Computed values

When Sr2Rh4CuSb3 (space group P-4m2) is calculated with hybrid DFT (HSE06) (remark: doubtful: it includes the strain energy of another functional's geometry), the ΔH_f is -0.77 eV atom⁻¹.

When ZrRhPdPt (space group Pmmm) is calculated with OFR2, the ΔH_f is -0.88 eV atom⁻¹.

We ran DFT-LDA on K2AgCl (space group Cmcm) and found that its ΔH_f is -1.04 eV atom⁻¹.

When Nb2TaAu2 (space group I4/mmm) is calculated with hybrid DFT (HSE06), the ΔH_f is -0.17 eV atom⁻¹.

When PtSiGe (space group I-4) is calculated with DFT (r2SCAN), the ΔH_f is -0.35 eV atom⁻¹.

When CsTiSe2 (space group C2/c) is calculated with DFT (r2SCAN), the ΔH_f is -1.49 eV atom⁻¹.

When BaScSiF (space group P4/nmm) is calculated with vdW-DF3-opt2, the ΔH_f is -1.82 eV atom⁻¹.

When RuCoAl2 (space group P4/mmm) is calculated with WC, the ΔH_f is -0.63 eV atom⁻¹.

When In2Al4As5Sb (space group P3m1) is calculated with DFT (r2SCAN), the ΔH_f is -0.46 eV atom⁻¹.

When Cu2Bi2O7 (space group C2/m) is calculated with WC (remark: doubtful: it includes the strain energy of another functional's geometry), the ΔH_f is -0.49 eV atom⁻¹.

We ran DFT (PBEsol) on CdZr3O (space group Cmcm) and found that its ΔH_f is -1.20 eV atom⁻¹.

We ran PET-MAD-S 1.6 (machine-learned potential) on Pt7Pd (space group Fm-3m) and found that its ΔH_f is -0.02 eV atom⁻¹.

We ran DFT (PBEsol) on Li3LuAs2 (space group P-3m1) and found that its ΔH_f is -0.97 eV atom⁻¹.

When NbIr2Al6 (space group Fmmm) is calculated with mBEEF, the ΔH_f is -0.61 eV atom⁻¹.

When MoPd2Cu (space group I4/mmm) is calculated with r²SCAN-L (remark: doubtful: it includes the strain energy of another functional's geometry), the ΔH_f is 0.08 eV atom⁻¹.

We ran hybrid DFT (HSE06) on Rb2CaMgAs2 (space group P-4m2) and found that its ΔH_f is -0.84 eV atom⁻¹.